DFT results

TiSi2 (Fm-3m) was studied in DFT-LDA, where its lowest zone-centre optic mode frequency (negative when imaginary) equals 199.4 cm⁻¹.

Within LDA (VWN), HfTe2 (P-3m1, trigonal) (+1.2% strain applied along the [0001] axis) is found to have a density of electronic states g(E) within roughly 0.2 eV on either side of the Fermi level of 0.313 states/eV per atom and a mean Fermi speed of 5.220 10⁵ m/s.

HgZnS2 (R3m, rhombohedral) was studied in PET-OMAD-S (machine-learned potential) (remark: without LO-TO splitting), where its maximum zone-center phonon frequency (no LO-TO splitting) equals 323 cm⁻¹.

Within DFT-LDA, a sheet of GeP is found to have a conduction band minimum below the vacuum level of 4.3 eV.

Experimentally, unstrained LaAlO3 (perovskite, R-3c) has a = 3.78 Å. Experimentally, unstrained LaAlO3 (pseudocubic perovskite, R-3c) has a density of 6.51 g/cm³ (single crystal, 298 K). rhombohedral LaAlO3 (R-3c) (+1.6% uniaxial strain along [1-100]) was studied in DFT-LDA, where its a-axis lattice constant equals 5.365 Å, its c-axis length equals 12.93 Å, its volumetric mass density equals 6.688 g/cm³, its nearest-neighbor distance averaged over all atoms equals 2.006 Å, its shortest La–X distance (X in the first shell) equals 2.483 Å and its longest La bond length in the first coordination shell equals 2.885 Å.

Within DFT (PBE), MnFe2 (C2/m, monoclinic) (+2.4% strain applied along the [001] axis) is found to have a magnetization M of 0.0 Bohr magnetons per atom.

Within PET-OMat-S (machine-learned potential), PbSiGe2 (P1) (P1 order with 58% unlike pairs) is found to have a V/N of 27 Å^3/atom.

KSbN2O8 (R-3, rhombohedral) was studied in DFT (PBE), where its lowest zone-centre optic mode frequency (negative when imaginary) equals 44.18 cm⁻¹.

Within HSE06 hybrid DFT, thortveitite-type In2Si2O7 is found to have a calculated band gap of 4.8 eV.

Co4GeSi3 (Pm, monoclinic) was studied in PET-OMat-S (machine-learned potential), where its bulk modulus B_0 equals 175 GPa.

Within SCAN, Ni2AsSb (P-6m2, hexagonal) (at 8 gigapascals) is found to have a V/N of 15 Å^3/atom.

Within DFT (PBEsol), TiSnS4 (P-4m2, tetragonal) (remark: doubtful) is found to have a density of electronic states g(E) within roughly 0.2 eV on either side of the Fermi level of 0.104 states/eV per atom.